First-principles data

compound & symmetry & system & method & remark & result \\
\hline
CsCaCO3F & P-6m2 & - & LDA & doubtful & hole conductivity effective mass (directional harmonic mean) 1.611 mₑ \\
trigonal ordered Ga0.5Al1.5AsBi & P3m1 & lattice fixed to that of GaAl3As2Sb2 & HSE06 & - & lowest zone-centre optic mode frequency (negative when imaginary) 30.73 cm-1 \\